{"formula": "orthorhombic TaNbMo8 intermetallic", "sg": "Cmmm, no. 65", "xc": "r2SCAN meta-GGA", "longest Nb bond length in the first coordination shell [Å]": 2.787}